Computed values

* bare Ru(0001), bis(acetylacetonato)dicarbonylruthenium adsorbed, 1.57 nm² cell: RPBE//r2SCAN+rVV10 (remark: not checked against measurements; the adsorbed molecule has a nearly broken bond) molecular E_ads, negative for exothermic adsorption 0.18 eV
* OH-covered Cu2O(100) (5.6 bridging OH per nm²), a model for native Cu oxide, reaction O-[C6H11]* + Hf(NMe2)4 → O-Hf(NMe2)3* + [C6H11]NMe2 (Hf(NMe2)4 = tetrakis(dimethylamido)hafnium) at a full inhibitor layer of 3-hexyne (bound by hexyne + H* → C6H11*; 2.8 per nm²), 1.43 nm² cell: HSE06-D3(BJ)//r2SCAN+rVV10 (remark: not checked against measurements; a higher saddle may lie on the way; from a constrained structure, not a true saddle) apparent barrier (transition state vs. separated reactants) 2.89 eV, ΔE‡ (from the adsorbed state) 3.49 eV
* wurtzite OZn, Hf replacing Zn (Hf_{Zn}), charge +2: r2SCAN meta-GGA (remark: such values missed their lab check, which had only other elements) Zn 2p core-electron binding energy shift ΔCEBE referenced to defect-free bulk (initial-state model, mean of 9 atoms at a distance of 3.3 Å from the defect centre) 1.04 eV, Zn 2p XPS binding energy shift from the pristine host (initial-state approximation, one atom 3.4 Å away from the defect center) 1.04 eV
* gaseous SI, name: sulfur monoiodide: ωB97M-V//ωB97X-D3(BJ) (remark: not checked against measurements) ionisation energy (vertical) 9.12 eV, vertical electron affinity 2.45 eV, EA_ad 2.55 eV, first VDE of the corresponding monoanion 2.60 eV
* OH-terminated AlN(0001) with H2O replacing OH on one in four of the top Al atoms, surface Al atom (bonded to O and 3 N; 1.8 Å below the surface's top heavy atom; one of 12 alike): r2SCAN+rVV10 (remark: the slab has an unscreened polarization field; the surface is metastable, as it has a lower form) bond distance R(Al–O) 1.77 Å, smallest bond length d(Al–N) 1.89 Å, longest Al-N bond distance 1.90 Å
* bare Ag(111) surface, ordered monolayer of the phosphonic acid C10H6F17O3P (R-PO(OH)2 → RPO3H* + ½ H2, R = 1H,1H,2H,2H-perfluorodecyl), 3.47 molecules per nm², 1 per cell: rev-vdW-DF2 (remark: this kind of calculation missed its lab check; such tilts were far too large) off-normal tilt of the molecular chains 34 deg
* amorphous solid Sc20Al80, melt-quenched, atoms at rest: r2SCAN + Kubo-Greenwood on PBEsol geometries (remark: this method missed its lab check on glasses; a learned potential made the glass) ρ_res 94.2 μΩ·cm
* Ni3Si [Pm-3m], bound F–vacancy pair, with the vacancy on the Si site,, F next to 12 Ni, including the vacancy's formation, F taken from F2 gas, removed Si referred to the pure element: r2SCAN meta-GGA (remark: not checked against measurements) solution energy without ZPE correction 2.50 eV
* clean Si(001)-(2×1) surface, band of the rock of SiH3 bonded to Si (mixed with the antisymmetric Si-C stretch of C bonded to four Si; rock of SiH2 bonded to C and Si; the higher in wavenumber of 2 such; one mode per cell) at the reacting site after the step Si2H6(g) → Si2H5* + H* (at the two atoms of one dimer (bare Si and bare C)), 2.4 nm² cell: r2SCAN+rVV10 (remark: the product may have lower forms; less sure, as it couples to atoms that were held) contribution of the assigned motion to the band 26 %
* a-InGaZnO4 (low density, 5.24 g/cc), O atom (bonded to 3 In and 1 Ga; 3.23 Å from the defect) at an O vacancy holding one H (charge -1; as H on metal; the missing O was bonded to 2 Ga and 1 Zn; nearest metals Zn at 1.5 Å, Ga at 1.7 Å, Ga at 2.1 Å, In at 3.3 Å and In at 3.8 Å): r2SCAN meta-GGA (remark: such values missed their lab check; a learned potential made the glass; metals trap two of the electrons, and in HSE06 such forms are almost never as stable as charge +1) C_Q (e²qQ/h) of ¹⁷O 2.07 MHz, EFG tensor asymmetry 0.56
* La:HfO2 in the antipolar Pbca phase, 6.25 cation% La, with compensating V_O on 1.56% of O sites, stress-free, one quasi-random Hf30La2O63 cell: r2SCAN+rVV10 (remark: not checked against measurements) ΔE vs. Pca2_1 -11.0 meV per formula unit
* amorphous indium gallium zinc oxide with an atomic ratio of In:Ga:Zn = 3:1:2, O atom (bonded to 4 In; 2.29 Å from the defect) at an O vacancy (charge +2; the missing O was bonded to 3 In and 1 Zn; nearest metals Zn at 1.9 Å, In at 2.3 Å, In at 2.4 Å, In at 2.6 Å and In at 3.4 Å): HSE06 on r2SCAN geometries (remark: such values missed their lab check; a learned potential made the glass; includes a lasting rearrangement of the glass) C_Q (e²qQ/h) of ¹⁷O 0.97 MHz
* gas-phase dissociative ionization e⁻ + Ta(O)Me → TaO + CH3⁺ + 2 e⁻: ωB97M-V//ωB97X-D3(BJ) (remark: not checked against measurements; spin-contaminated) thermodynamic threshold (T = 0 K) 12.34 eV
* isolated system of one neutral sulfur atom and one neutral copper atom, lowest electronic state found, classical scattering by the repulsive part of the potential, by centre-of-mass energy: scalar-relativistic Hartree-Fock (remark: not checked against measurements) transport cross section at 100 eV 2.94 Å², transport cross section at 300 eV 1.77 Å², transport cross section at 1000 eV 0.939 Å², transport cross section at 3000 eV 0.443 Å²
* gas-phase reaction SiH3(NHEt) → SiH2 + EtNH2: ωB97M-V//PBE0-D3(BJ) (remark: not checked against measurements) molar enthalpy of reaction, Δ_rH_m, at 298 K 270.2 kJ mol⁻¹, free energy change ΔG for the reaction at 298 K, 1 bar 227 kJ mol⁻¹, free energy change ΔG for the reaction at 500 K, 1 bar 196 kJ mol⁻¹, free energy change ΔG for the reaction at 700 K, 1 bar 166 kJ mol⁻¹
* zinc-blende GaP [F-43m], B replacing P (B_{P}): HSE06 hybrid DFT dNN(B–Ga) at q = 0 2.07 Å, B displacement from the ideal lattice site, charge state 0 0.09 Å, dNN(B–Ga) at q = -1 2.08 Å, B displacement from the ideal lattice site, charge state -1 0.05 Å, dNN(B–Ga) at q = -2 2.07 Å, B displacement from the ideal lattice site, charge state -2 0.03 Å
* short-circuited Pt(111)/wurtzite Al0.67Sc0.33N(0001)/Pt(111) capacitor, 8 cation planes thick, ordered alloy with zigzag chains of the rarer cation, fcc Pt strained to fit the film, abrupt single-domain model, with 1/3 N removed and 1/3 O added for each outermost cation at its top interface, polarized away from the top interface: PBEsol on r2SCAN+rVV10 geometries (remark: not checked against measurements) out-of-plane electric field Ez inside the film (negative if antiparallel to P) 0.9 MV/cm
* gas-phase reaction AlMe2(NEt2) → AlMe2(NHEt) + C2H4: CCSD(T)//PBE0-D3(BJ) (remark: not checked against measurements) single-step barrier height in enthalpy at 298 K 292.9 kJ mol⁻¹
* Sn in place of one Si atom 2.5 Å below the Si-terminated tetragonal WSi2(112) surface: RPBE on rescaled rev-vdW-DF2 geometries (remark: the same calculation in rev-vdW-DF2 missed its lab check on pure metals) ΔE_sub for host + α-Sn(s) → Sn-substituted host + Si(s) 2.48 eV, seg. energy (ref. like site at depth 4.4 Å, negative favors this site) 0.30 eV
* β-brass (CuZn) [Pm-3m]: RPBE (remark: not checked against measurements) ballistic conductance per unit area across the (001) plane 1.01 ×10¹⁵ S/m², ballistic conductance per unit area across the (110) plane 0.989 ×10¹⁵ S/m², ballistic conductance per unit area across the (111) plane 1.05 ×10¹⁵ S/m², ⟨G/A⟩ in the ballistic limit, averaged over all plane normals 1.01 ×10¹⁵ S/m²
* formation of [BF(OH)3]⁻ and H2O from [B(OH)4]⁻ and HF in aqueous solution, undissociated molecules at 1 mol/L in pure water, no explicit solvent: ωB97M-V/SMD//B3LYP-D4 (remark: ωB97M-V favors borates' fluorination far too much, to judge by measurements; the continuum hydrates HF too weakly) ΔG of reaction (25 °C) -56.5 kJ mol⁻¹, electronic energy difference ΔEel (products minus reactants) -64.0 kJ mol⁻¹
* monoclinic Ga2O3, Ga vacancy, octahedral Ga site, charge -3, no free-carrier scattering, 1e20 defects/cm³, 300 K, relaxation-time approximation: HSE06 (partly with r2SCAN force constants) + T-matrix and Boltzmann transport (remark: the same calculation in r2SCAN missed its lab check on dopants that give free carriers; the defect's scattering is probably a little low; a lower structure may have been missed; this charge state may not be the stable one) frequency below which phonons carry 50% of the heat 1.9 THz, phonon mean free path at 50% cumulative thermal conductivity 70 nm
* γ-InSe, Ta interstitial (Ta_{i}): G0W0@r2SCAN + r2SCAN+rVV10 relaxation energies (remark: a lower state may be missing; spin-orbit coupling matters here, and is left out; less sure for a partly filled d or f shell; a charge may not be stable; not converged with the cell's size; not checked against measurements) (0/−) defect level above the top of the valence band 1.16 eV
* a-SiO2 (4.1 OH/nm²), band of the scissor of CH2 bonded to C and N (mixed with the antisymmetric deformation of CH3 bonded to N; antisymmetric deformation of CH3 bonded to C; the lower in wavenumber of 2 such; one mode per cell) at the reacting site after the step O-H* + Hf(NEtMe)4 → O-Hf(NEtMe)3* + HNEtMe, 1.5 nm² cell: r2SCAN+rVV10 (remark: one small patch, and a learned potential made the glass; the product may have lower forms) contribution of the assigned motion to the band 32 %